formula & symmetry & system & functional & result \\
\hline
SmMoO4F & P21/c & - & r2SCAN meta-GGA & rms displacement of Sm along the a axis at 298 K 0.079 Å; rms displacement of Sm along the b axis at 298 K 0.083 Å; rms thermal displacement of Sm atoms parallel to c at 298 K 0.070 Å; rms displacement of Mo along the a axis at 298 K 0.082 Å; rms displacement of Mo along the b axis at 298 K 0.075 Å; rms thermal displacement of Mo atoms parallel to c at 298 K 0.080 Å \\
Ca$_2$Cr$_2$O$_5$ & Ima2, #46 & - & r2SCAN+U and HSE06 & C11 260 GPa; C12 106 GPa; C13 80.1 GPa; C22 237 GPa; C23 91.8 GPa; C33 215 GPa \\
SiP2Se6 & R3 & electrons & HSE06 + spin-orbit coupling & (PF/τ)_max (300 K) 13 ×10¹⁰ W/(m K² s); (PF/τ)_max (600 K) 22 ×10¹⁰ W/(m K² s); (PF/τ)_max (900 K) 26 ×10¹⁰ W/(m K² s) \\
PdBe5 & F-43m & - & r2SCAN meta-GGA & upper limit of the phonon spectrum 872 1/cm; mean phonon frequency 446 1/cm; Debye temperature from the mean phonon frequency 856 K; largest phonon band gap 98 1/cm; vibrational energy at 0 K 83.0 meV/atom; gravimetric heat capacity at constant volume (298 K) 0.674 J/g·K \\